DFT-PBE predicts that the (11-20) surface plane of GeSi3C3Sn in P3m1, No. 156 (5.1 Å film) has a density of states within about 0.2 eV of the Fermi energy of 0.376 states/eV per atom.
RPBE predicts that the (100) surface plane of Mn2Sb in P4/nmm, No. 129 (9.7 Å film) (remark: not the ground state) has a density of states within about 0.2 eV of the Fermi energy of 1.021 states/eV per atom, a spin polarization ratio near the Fermi energy of 7.42 % and a maximum local spin moment of 3.845 μ_B.
DFT-PBE predicts that a (100)-oriented film of ordered PtGe0.5Si0.5 (about 7 Å thick (on the ordered crystal's own axes)) has a density of states within about 0.2 eV of the Fermi energy of 0.389 states/eV per atom.
DFT (r2SCAN) gives the (11-20) surface plane of Si3C in R3m, No. 160 (6.6 Å film) a density of states within about 0.2 eV of the Fermi energy of 0.198 states/eV per atom.
DFT-PBE gives the (100) surface plane of Hf3CN2 in C2/m, No. 12 (9.7 Å film) a density of states within about 0.2 eV of the Fermi energy of 0.455 states/eV per atom.
DFT-PBE predicts that the (100) surface of BaCuSbF in P4/nmm (4.5 Å film) has a density of states within about 0.2 eV of the Fermi energy of 0.353 states/eV per atom.
DFT-PBEsol gives the (11-20) surface plane of Zn2EuPAs in P3m1, No. 156 (6.1 Å film) (remark: doubtful) a density of states within about 0.2 eV of the Fermi energy of 1.046 states/eV per atom.
DFT-PBE gives ZrNiGe2 in Pmn21 a density of states within about 0.2 eV of the Fermi energy of 0.435 states/eV per atom.
DFT-PBE predicts that the (110) surface of MnAu2Al in Fm-3m (9.0 Å film) has a density of states within about 0.2 eV of the Fermi energy of 0.465 states/eV per atom, a spin polarization ratio near the Fermi energy of -27.46 % and a maximum local spin moment of 3.958 μ_B.
DFT-PBE predicts that the (11-20) surface plane of ordered Hf0.5Zr0.5C in R-3m, No. 166 (8.2 Å film) has a density of states within about 0.2 eV of the Fermi energy of 0.397 states/eV per atom.
DFT-PBE predicts that the (10-10) surface plane of Bi2YLi3 in P-3m1, No. 164 (12.1 Å film) (remark: doubtful) has a density of states within about 0.2 eV of the Fermi energy of 0.113 states/eV per atom.
DFT (LDA) gives a (111)-oriented film of Zn3Nb (about 9 Å thick, with Cd for the outermost Zn) a density of states within about 0.2 eV of the Fermi energy of 0.724 states/eV per atom.
DFT (r2SCAN) gives the (010) surface plane of TiHfC in Cmmm, No. 65 (7.6 Å film) a density of states within about 0.2 eV of the Fermi energy of 0.787 states/eV per atom.
WC predicts that Mn2As in P4/nmm, No. 129 has a density of states within about 0.2 eV of the Fermi energy of 0.524 states/eV per atom, a spin polarization ratio near the Fermi energy of -42.99 % and a maximum local spin moment of 3.036 μ_B. Experimentally, Mn2As (P4/nmm) has an ordered moment of 3.7 μB (tetragonal, powder, for Mn, Mn(I) site, neutron diffraction).
DFT-PBE gives the (11-20) surface of FeCoNi in P3m1 (6.3 Å film) a density of states within about 0.2 eV of the Fermi energy of 1.206 states/eV per atom, a spin polarization ratio near the Fermi energy of -72.70 % and a maximum local spin moment of 2.942 μ_B.
DFT-PBE predicts that the (11-20) surface plane of rhombohedral Bi (11.5 Å film) (remark: doubtful) has a density of states within about 0.2 eV of the Fermi energy of 0.122 states/eV per atom.
optB88-vdW predicts that the (110) surface plane of Pd (9.6 Å film) has a density of states within about 0.2 eV of the Fermi energy of 2.226 states/eV per atom.
DFT-PBEsol gives the (11-20) surface plane of WC-type NbN (10.3 Å film) a density of states within about 0.2 eV of the Fermi energy of 0.455 states/eV per atom.
DFT-PBEsol predicts that ZrN in P63/mmc, No. 194 has a density of states within about 0.2 eV of the Fermi energy of 0.371 states/eV per atom.
DFT-PBE gives the (001) surface of rock-salt TiN in Fm-3m (8.5 Å film) a density of states within about 0.2 eV of the Fermi energy of 0.540 states/eV per atom.
DFT-PBE predicts that ordered Hf0.5Ti0.5Ge0.5Si1.5 in C2, No. 5 has a density of states within about 0.2 eV of the Fermi energy of 0.333 states/eV per atom.
DFT-PBEsol predicts that the (100) surface plane of CdTi in P4/nmm, No. 129 (10.0 Å film) has a density of states within about 0.2 eV of the Fermi energy of 0.988 states/eV per atom.
DFT-PBEsol gives the (10-10) surface of δ-Ni2Al3 in P-3m1 (7.0 Å film) a density of states within about 0.2 eV of the Fermi energy of 0.391 states/eV per atom.
DFT (r2SCAN) predicts that the (11-20) surface plane of WSiC2 in P3m1, No. 156 (7.7 Å film) has a density of states within about 0.2 eV of the Fermi energy of 0.334 states/eV per atom.
DFT-PBE predicts that PtIr in C2/m, No. 12 has a density of states within about 0.2 eV of the Fermi energy of 1.306 states/eV per atom and a Fermi-surface average of vF of 3.838 10⁵ m/s.
DFT (r2SCAN) gives the (110) surface of γ-TiAl in P4/mmm (4.0 Å film) a density of states within about 0.2 eV of the Fermi energy of 1.998 states/eV per atom.
PBEsol+D4 gives the (110) surface plane of ordered Zn0.5Cd0.5O in P4/mmm, No. 123 (11.5 Å film) a density of states within about 0.2 eV of the Fermi energy of 0.041 states/eV per atom.
DFT (r2SCAN) predicts that the (100) surface plane of Cr2WNbN2 in P4/nmm, No. 129 (4.5 Å film) (remark: doubtful) has a density of states within about 0.2 eV of the Fermi energy of 0.968 states/eV per atom.
r²SCAN+SOC predicts that the (100) surface plane of Pd2LaAs2 in I4/mmm, No. 139 (6.4 Å film) (remark: doubtful) has a density of states within about 0.2 eV of the Fermi energy of 0.434 states/eV per atom.
DFT (LDA) predicts that the (001) surface plane of rock salt GeC in Fm-3m, No. 225 (6.5 Å film) (remark: doubtful) has a density of states within about 0.2 eV of the Fermi energy of 0.452 states/eV per atom.
DFT-PBE predicts that the (10-10) surface of Ta2TiC3 in P-3m1 (8.2 Å film) has a density of states within about 0.2 eV of the Fermi energy of 0.384 states/eV per atom.
DFT (LDA) gives the (11-20) surface plane of TaC in P63mc, No. 186 (8.6 Å film) (remark: doubtful: the average over energy may be far from the value at the Fermi level itself, and can even change the other way) a density of states within about 0.2 eV of the Fermi energy of 0.483 states/eV per atom.